Pd₂Au₈In in C2/m, #12
functional: r²SCAN
heat of formation: -0.12 eV per atom

Sc3Pt3Al2 in P63/mcm
functional: r²SCAN
heat of formation: -1.17 eV per atom

ScPd₁₂In₃ in P4/mmm, #123
functional: r²SCAN
heat of formation: -0.58 eV per atom

Ti₂MoAl in Fm-3m, #225
functional: r²SCAN
heat of formation: -0.35 eV per atom

Yb5Rh4Ge10 in P4/mbm
functional: r²SCAN
heat of formation: -0.75 eV per atom

K3NaRh2O6 in C2/m
functional: r²SCAN
heat of formation: -1.32 eV per atom

RaCaMgAs₂ in Cmc2₁, #36
functional: r2SCAN+rVV10
heat of formation: -1.26 eV per atom

V₆Mo₅Mn in Immm, #71
functional: r²SCAN
heat of formation: -0.12 eV per atom

Sc₃Hf₂Zr in P2₁/m, #11
functional: r²SCAN
heat of formation: 0.02 eV per atom

Y₂ScRh in Imm2, #44
functional: r²SCAN
heat of formation: -0.46 eV per atom

CaV₄S₈ in Cm, #8
functional: r²SCAN
heat of formation: -1.31 eV per atom

Ba₂SrSnO in Imma, #74
functional: r2SCAN+rVV10
heat of formation: -1.67 eV per atom